HSE run on BeZn₅S₆ in P3m1 finished: cell volume per atom = 19.0 Å^3/atom
PET-OMAD-S (machine-learned potential) run on CrB-type YGe in Cmcm, +1.6% biaxial strain in the (001) plane finished: ΔE vs. the undeformed cell = 5.347 meV per atom, mean biaxial stress (tension positive) = 2.420 GPa
LDA run on HfPbSe₃Te in P3m1, +0.8% isotropic strain within the (0001) plane finished: mean density of states in a window of roughly ±0.2 eV centred on E_F = 0.233 states/eV per atom
HSE run on InAlPSb in Pmm2, -1% isotropic strain within the (001) plane finished: calculated direct band gap = 0.862 eV
HISS run on MnPdNi4 in F-43m finished: total magnetic moment per atom = 1.22 Bohr magnetons per atom
PET-OMAD-S (machine-learned potential) run on Cu₂SnSiAs₄ in I4̄2m finished: elastic stiffness constant C44 = 30.97 GPa, highest zone-center phonon frequency of the computed cell = 397.2 cm^-1, VRH Poisson's ratio = 0.376, longitudinal acoustic velocity (polycrystalline average) = 4.261 km/s, polycrystalline shear wave velocity = 1.900 km/s, Debye temperature from elastic constants = 228.7 K
PET-OMat-S (machine-learned potential) run on Y₂VPt₃ in R3̄m finished: elastic stiffness constant C44 = 47.04 GPa, VRH Poisson's ratio = 0.295, longitudinal acoustic velocity (polycrystalline average) = 4.426 km/s, polycrystalline shear wave velocity = 2.386 km/s, Debye temperature from elastic constants = 299.1 K
r²SCAN run on Cr₅Ru₃ in P4/mmm finished: mean density of states in a window of roughly ±0.2 eV centred on E_F = 1.254 states/eV per atom
GGA-PBEsol run on Ta₂V₃C₂N₃ in P6̄m2 finished: lowest zone-center optical phonon frequency (negative if imaginary) = 79.75 cm^-1, phonon resistivity ρ_ph perpendicular to c at T = 300 K = 29.10 uOhm cm, c-axis resistivity due to electron-phonon scattering at 300 K = 392.3 uOhm cm, electron-phonon coupling parameter = 0.471, 300 K electron mean free path = 3.517 nm
GGA-PBEsol run on CaPdO₃ in P6₃22 finished: static refractive index n(0) averaged over directions = 2.345
WC run on AgTlSiSe4 in I-4 finished: calculated direct band gap = 0.316 eV
SevenNet-l3i5 (machine-learned potential) run on KB₂BiO₆ in R3̄ finished: elastic stiffness constant C44 = 16.42 GPa, VRH Poisson's ratio = 0.264, longitudinal acoustic velocity (polycrystalline average) = 4.266 km/s, polycrystalline shear wave velocity = 2.416 km/s, Debye temperature from elastic constants = 330.3 K